Computed values

- monoclinic V₇Al₄₅ in C2/m, (001) facet, outermost layer Al, subsurface 2 Al and 3 Al: r²SCAN work function 4.16 eV